Formula, Symmetry, Functional, E_f [eV atom⁻¹]
Ga4BAs3Sb2, Cm, PBEsol, -0.10
Ag2ZnZrTe4, I-4, PBEsol, -0.29
HfTiGe2C4, P3m1, PET-MAD-S 1.6+D3(BJ) (machine-learned potential), 0.11
MoPdNi4, F-43m, PBEsol, -0.09